Calculated properties

amorphous SiO2 with 4.1 OH/nm², reaction O-H* + Ru(tmm)(CO)3 → O-Ru(CO)3(tmm·H)* (Ru(tmm)(CO)3 = tricarbonyl(trimethylenemethane)ruthenium) at a full inhibitor layer of 1,3-diisopropylimidazol-2-ylidene (bound by IiPr + H* → C9H17N2*; 0.7 per nm²), 1.45 nm² cell; rev-vdW-DF2//r2SCAN+rVV10 (remark: not checked against measurements; one patch of a glass that a learned potential made; the slab has a lower form); TS energy relative to separated reactants: 0.45 eV; activation barrier from the adsorbed state: 1.05 eV; transition-state energy difference between the inhibited and uninhibited surfaces (inhibited − uninhibited, each at its best site): 0.22 eV; reaction energy from the separated reactants to the adsorbed products: -0.65 eV
bare W(110) slab, reaction MoO2Cl2 → MoO2Cl2* (between the inhibitors) at a full inhibitor layer of butanethiol (bound by BuSH → C4H9S* + ½ H2; 6.1 per nm²), less one molecule per cell,, 1.48 nm² cell; r2SCAN+rVV10 (remark: not checked against measurements; the inhibitors move aside, over an unknown barrier; the reference layer relaxed to a lower form; the top may be a constrained point on the way into the layer); TS energy relative to separated reactants: -0.95 eV
amorphous HfO2 with 6.7 OH per nm², reaction O-H* + ZrCl4 → O-ZrCl3* + HCl at a full inhibitor layer of (dimethylamino)trimethylsilane (bound by SiMe3(NMe2) + H* → SiC3H9* + C2H7N; 2.5 per nm²), 1.19 nm² cell; optB88-vdW//r2SCAN+rVV10 (remark: not checked against measurements; one patch of a glass that a learned potential made); TS energy relative to separated reactants: -0.30 eV; activation barrier from the adsorbed state: 0.82 eV; transition-state energy difference between the inhibited and uninhibited surfaces (inhibited − uninhibited, each at its best site): 1.18 eV; reaction energy from the separated reactants to the adsorbed products: -0.57 eV; ΔE_rxn (separated reactants → separated products): -0.33 eV
bare Ru(0001), reaction Hf(MeCp)2Me2 → Hf(MeCp)Me2* + MeCp* (Hf(MeCp)2Me2 = dimethylbis(methylcyclopentadienyl)hafnium) at a full inhibitor layer of butanethiol (bound by BuSH → C4H9S* + ½ H2; 5.7 per nm²), less one molecule per cell,, 1.57 nm² cell; r2SCAN+rVV10 (remark: not checked against measurements; from a constrained structure, not a true saddle); TS energy relative to separated reactants: 4.84 eV; activation barrier from the adsorbed state: 5.54 eV; transition-state energy difference between the inhibited and uninhibited surfaces (inhibited − uninhibited, each at its best site): 7.77 eV
bare Cu(111) slab, reaction HfCp(OMe)3 → Hf(C5H5)(OMe)2* + OMe* (HfCp(OMe)3 = (cyclopentadienyl)trimethoxohafnium) at a full inhibitor layer of acetylacetone (enol) (bound by Hacac → C5H7O2* + ½ H2; 2.7 per nm²), 1.48 nm² cell; optB88-vdW//r2SCAN+rVV10 (remark: not checked against measurements; an unconfirmed saddle; the inhibitors move aside, over an unknown barrier); TS energy relative to separated reactants: -0.34 eV; activation barrier from the adsorbed state: 0.48 eV; transition-state energy difference between the inhibited and uninhibited surfaces (inhibited − uninhibited, each at its best site): 0.03 eV
pristine TiN(100), reaction [C6H6N]* + MoOCl4 → Cl* + [C6H6N]MoOCl3 at a full inhibitor layer of aniline (bound by aniline → C6H6N* + ½ H2; 4.5 per nm²), 1.78 nm² cell; r2SCAN+rVV10 (remark: not checked against measurements; other bonds change too; the top may be a constrained point on the way into the layer); TS energy relative to separated reactants: -0.48 eV